Simulation summary

Task: estimate the PET-MAD (a learned potential) result for Mo Σ3(111) with substitutional S at the compressed GB site.
Answer: E<sub>seg</sub> per defect -2.35 eV and GB excess volume 0.886 Å

Q: What does PET-MAD (a learned potential) give for a Σ3(111) molybdenum grain boundary modeled in a 2-fold supercell with an interstitial oxygen impurity at site 2?
A: The E<sub>seg</sub> per defect is -2.13 eV, the grain boundary energy (GBE) is 0.807 J/m² and the GB excess volume is 0.317 Å.

Q: What does PET-MAD (a learned potential) give for a Σ11(113) GB in Cu with substitutional S at the compressed site (6× supercell)?
A: The E<sub>seg</sub> per defect is -0.0868 eV and the GB excess volume is 0.368 Å.

Q: What does r2SCAN (relaxing) give for a Σ5(310) grain boundary in Cu with C in hole 1 and C in hole 3 and C for its roomy atom, in a 2-fold cell?
A: The E<sub>seg</sub> per defect is -1.12 eV, the grain boundary energy (GBE) is -0.362 J/m², the GB excess volume is 0.904 Å and the specific resistance γ<sub>R</sub> is 0.9281 fΩ m².

Q: What does PET-MAD (a learned potential, grain ang: 16, relaxed ang: 12) give for a Σ5(310) grain boundary in Cu with O in hole 1 and O in hole 2?
A: The E<sub>seg</sub> per defect is -1.19 eV, the grain boundary energy (GBE) is -0.943 J/m² and the GB excess volume is 1.11 Å.

Task: estimate the PET-MAD (a learned potential) result for a Σ19(331) grain boundary in Rh with Cl for its roomy atom.
Answer: E<sub>seg</sub> per defect -2.00 eV and GB excess volume 1.21 Å

Q: What does r2SCAN (relaxing) give for the Ir Σ11(113) GB with P substituted at its most open site?
A: The E<sub>seg</sub> per defect is -1.68 eV, the grain boundary energy (GBE) is -1.60 J/m², the GB excess volume is 1.29 Å and the specific resistance γ<sub>R</sub> is 1.273 fΩ m².

Task: estimate the PET-MAD (a learned potential) result for a (10-11) GB in ruthenium decorated with C in void 1 and missing its loosely packed Ru atom, in a supercell 2 times the size of the base cell.
Answer: E<sub>seg</sub> per defect -0.238 eV and GB excess volume 0.626 Å

Task: estimate the r2SCAN meta-GGA result for the ruthenium (10-14) grain boundary in its second configuration with the tight site vacant.
Answer: E<sub>seg</sub> per defect -2.32 eV, grain boundary energy (GBE) 2.19 J/m², GB excess volume 0.293 Å and specific resistance γ<sub>R</sub> 0.6124 fΩ m²

Task: estimate the PET-MAD (a learned potential) result for a Σ = 7 (123) CSL boundary in molybdenum decorated with S in interstice 1 and C in interstice 3.
Answer: E<sub>seg</sub> per defect -2.05 eV and GB excess volume 0.832 Å

Task: estimate the PET-OMATPES (a learned potential) result for a Σ5(310) boundary in Co with B segregated interstitially at both position 1 and position 2.
Answer: E<sub>seg</sub> per defect -1.87 eV, grain boundary energy (GBE) -1.62 J/m² and GB excess volume 0.566 Å

Task: estimate the PET-OMATPES (a learned potential) result for a Σ27(115) grain boundary in Co with S at interstitial site 1.
Answer: E<sub>seg</sub> per defect -1.10 eV, grain boundary energy (GBE) 0.107 J/m² and GB excess volume 0.877 Å